1. N on O's site near the interface of amorphous HfO2 on amorphous In3GaZn2O8, 6.4 Å into the amorphous In3GaZn2O8 from interface 1, at a site bonded to 1 Ga + 2 In + 1 Zn: HISS (remark: one site in one model; shallow levels aren't counted; includes a wider rearrangement of the stack; a more oxidized form may be more stable; its depth differs with its charge) thermodynamically stable charge state with EF at the valence band maximum of amorphous In3GaZn2O8 5 e, equilibrium defect charge in the n-type limit, EF = EC of amorphous In3GaZn2O8 -1 e
2. interstitial O atom in the vicinity of the a-Al2O3/a-In3GaZn2O8 interface, distance 2.3 Å into a-Al2O3 from interface 1, bonding: 2 O (q = +2), 1 Al + 1 In + 1 Zn (q = -2): TASK (remark: one site in one model; shallow levels aren't counted; the defect moves or rebonds away from this site; its depth differs with its charge) thermodynamically stable charge state with EF at the valence band maximum of amorphous In3GaZn2O8 1 e, equilibrium defect charge in the n-type limit, EF = EC of amorphous In3GaZn2O8 -2 e